Calculated properties

The (1 1 0) surface of Ga₄Ag₅ [I4/mmm] (14.0 Å film) was studied in GAM (remark: doubtful), where its average DOS within approximately ±0.2 eV of the Fermi level equals 0.307 states/eV per atom. Within vdW-DF3-opt2, a (100) film of PdRhLaP₂ (about 8 Å thick (on the ordered crystal's own axes), with Y for the outermost La) is found to have an average DOS within approximately ±0.2 eV of the Fermi level of 0.622 states/eV per atom. Sn₄AuNi [P4/mmm] was studied in r²SCAN, where its average DOS within approximately ±0.2 eV of the Fermi level equals 0.399 states/eV per atom. A (010) film of RhIrW (about 9 Å thick (on the ordered crystal's own axes), with Ni for the outermost Ir) was studied in HSE06, where its average DOS within approximately ±0.2 eV of the Fermi level equals 0.604 states/eV per atom. Within r2SCAN+D3(BJ), the (0 0 1) surface of Bi₄Hf₅ [I4/m] (3.8 Å film) is found to have an average DOS within approximately ±0.2 eV of the Fermi level of 1.137 states/eV per atom. Ta2NiGe [P21/m] was studied in OFR2, where its average DOS within approximately ±0.2 eV of the Fermi level equals 0.754 states/eV per atom. Within HSE06+D3(BJ), a sheet of NbSeTe [R3m] (3 layers) is found to have an average DOS within approximately ±0.2 eV of the Fermi level of 0.801 states/eV per atom. In₃Ti₄Hf₂ [C2/m] was studied in MS-B86bl, where its average DOS within approximately ±0.2 eV of the Fermi level equals 0.820 states/eV per atom. TiCuAl [P-6m2] was studied in PBEsol, where its average DOS within approximately ±0.2 eV of the Fermi level equals 0.800 states/eV per atom, its average band velocity magnitude at EF equals 2.947 10⁵ m/s, its modulus of rigidity (Hill average) equals 77.52 GPa, its E_VRH equals 194.3 GPa, its C11 equals 249.9 GPa and its C12 equals 87.95 GPa. Within BEEF-vdW, the (1 1 0) surface of InPd₂Er [Fm-3m] (4.7 Å film) is found to have an average DOS within approximately ±0.2 eV of the Fermi level of 2.256 states/eV per atom, a spin polarization near the Fermi level of -82.43 % and a max. atomic spin moment ms of 2.399 Bohr magnetons. Within HSE06, the (1 1 0) surface of ZnNiHfMg [F-43m] (4.4 Å film) (remark: doubtful) is found to have an average DOS within approximately ±0.2 eV of the Fermi level of 0.586 states/eV per atom. The (0 0 1) surface of CoFe₅Hf₆ [Immm] (6.6 Å film) was studied in r²SCAN, where its average DOS within approximately ±0.2 eV of the Fermi level equals 0.847 states/eV per atom, its spin polarization near the Fermi level equals -42.01 % and its max. atomic spin moment ms equals 2.304 Bohr magnetons. A (10-10) film of Zn₃NiZr₂ (about 9 Å thick (on the ordered crystal's own axes), with Hg for the outermost Zn) was studied in BEEF-vdW, where its average DOS within approximately ±0.2 eV of the Fermi level equals 0.894 states/eV per atom, its spin polarization near the Fermi level equals 2.64 % and its max. atomic spin moment ms equals 0.410 Bohr magnetons. In₄AuTi₅ [P4/mmm] was studied in PBEsol, where its average DOS within approximately ±0.2 eV of the Fermi level equals 0.857 states/eV per atom, its modulus of rigidity (Hill average) equals 59.80 GPa, its E_VRH equals 153.3 GPa, its C11 equals 182.3 GPa, its C12 equals 73.29 GPa and its C13 equals 93.44 GPa. Within r2SCAN+SOC, the (10-10) surface of Sn₂InPd₂Au [P-3m1] (4.0 Å film) is found to have an average DOS within approximately ±0.2 eV of the Fermi level of 0.543 states/eV per atom. Within HISS, the (010) surface of Y4ZnGa3 [Imm2] (10.7 Å film) is found to have an average DOS within approximately ±0.2 eV of the Fermi level of 0.717 states/eV per atom. The (1 0 1) surface of Sn₃Nb₄ [I4/mmm] (10.6 Å film) was studied in r²SCAN, where its average DOS within approximately ±0.2 eV of the Fermi level equals 0.696 states/eV per atom. Within WC, the (1 0 0) surface of InRh₈ [I4/mmm] (8.1 Å film) is found to have an average DOS within approximately ±0.2 eV of the Fermi level of 1.810 states/eV per atom. The (1 1 0) surface of ZnIrScY [F-43m] (7.1 Å film) was studied in optB88-vdW, where its average DOS within approximately ±0.2 eV of the Fermi level equals 0.772 states/eV per atom. Within PBEsol, Os₂ErSi₂ [I4/mmm] is found to have an average DOS within approximately ±0.2 eV of the Fermi level of 1.972 states/eV per atom, a spin polarization near the Fermi level of -68.47 % and a max. atomic spin moment ms of 2.606 Bohr magnetons. Measurements on it find an ordered moment of 8.24 μB (for Er). The (10-10) surface of YCuZn [P-62m] (18.3 Å film) was studied in vdW-DF2, where its average DOS within approximately ±0.2 eV of the Fermi level equals 0.893 states/eV per atom. A sheet of Ti3Se2 [I4/mmm] (1 layer) was studied in rVV10, where its average DOS within approximately ±0.2 eV of the Fermi level equals 0.517 states/eV per atom. The (101) surface of Hf2Ge [I4/mcm] (8.2 Å film) was studied in MS-B86bl, where its average DOS within approximately ±0.2 eV of the Fermi level equals 0.698 states/eV per atom. A (110) film of MoV₂ (about 11 Å thick, with Nb for the outermost V) was studied in HSE06, where its average DOS within approximately ±0.2 eV of the Fermi level equals 0.617 states/eV per atom. Within r²SCAN, the (1 1 0) surface of SrN [C2/m] (9.0 Å film) is found to have an average DOS within approximately ±0.2 eV of the Fermi level of 0.773 states/eV per atom. Within r²SCAN, Ti2CoCu [Fm-3m] is found to have an average DOS within approximately ±0.2 eV of the Fermi level of 1.040 states/eV per atom and an average band velocity magnitude at EF of 2.607 10⁵ m/s. The (1 1 0) surface of ordered Hf₀.₂₅Zr₀.₂₅Ti₀.₅N [P4mm] (11.0 Å film) was studied in PBEsol, where its average DOS within approximately ±0.2 eV of the Fermi level equals 0.387 states/eV per atom. Within WC, the (110) surface of WMo2Cr [P4/mmm] (8.7 Å film) is found to have an average DOS within approximately ±0.2 eV of the Fermi level of 1.007 states/eV per atom. The (1 0 0) surface of Mn₂MoB₄ [Immm] (4.5 Å film) was studied in LDA, where its average DOS within approximately ±0.2 eV of the Fermi level equals 0.647 states/eV per atom, its spin polarization near the Fermi level equals 19.80 % and its max. atomic spin moment ms equals 2.362 Bohr magnetons. The (1 1 0) surface of ZnRuMnV [F-43m] (8.3 Å film) was studied in r²SCAN (remark: doubtful), where its average DOS within approximately ±0.2 eV of the Fermi level equals 0.610 states/eV per atom, its spin polarization near the Fermi level equals -23.08 % and its max. atomic spin moment ms equals 4.025 Bohr magnetons. V₇Ge [I4/mmm] was studied in HSE06, where its average DOS within approximately ±0.2 eV of the Fermi level equals 0.868 states/eV per atom. Within r2SCAN+SOC, the (1 0 0) surface of Au₂RhY [I4/mmm] (8.0 Å film) is found to have an average DOS within approximately ±0.2 eV of the Fermi level of 0.512 states/eV per atom.